[PET-OMAD-S (machine-learned potential)] orthorhombic Ti3VSi2Ge2 (Pmmm, orthorhombic), at 8 GPa: volume = 14 A^3/atom
[MACE-MPA-0 (machine-learned potential)] orthorhombic MnFePdNi5 (Immm, orthorhombic), (010) plane strained biaxially by +1.2%: volume = 12 A^3/atom
[DFT-PBE] GaAl3N4 (Cm): volume = 11 A^3/atom
[DFT-PBEsol] cubic Nb4C3N (Pm-3m, cubic): volume = 11 A^3/atom
[PET-MAD-S 1.6 (machine-learned potential)] rhombohedral ordered PbS0.5Se0.5 (R-3m, rhombohedral): volume = 28 A^3/atom
[DFT-PBE] monoclinic ordered Zr0.5Ti0.5Si0.75Ge0.25 (Pm, monoclinic), (100) plane strained biaxially by +1.2%: volume = 17 A^3/atom
[SCAN] AuGaTe2 (R-3m): volume = 24 A^3/atom
[rev-vdW-DF2] hexagonal ordered NbW0.5Mo0.5S4 (P-6m2, hexagonal), ε_[11-20] = +1%, uniaxial: volume = 19 A^3/atom
[PBE+D4] CsTlBr3 (Pm-3m), +3% uniaxial strain along [110]: volume = 40 A^3/atom
[DFT-PBE] tetragonal Ti5CN4 (I4/m, tetragonal): volume = 10 A^3/atom
[AM05] hexagonal LaIr3Ge2 (P6/mmm, hexagonal), ε_[1-100] = +3%, uniaxial: volume = 18 A^3/atom
[DFT (LDA)] trigonal Bi2AsS3 (P-3m1, trigonal), at 1 GPa: volume = 21 A^3/atom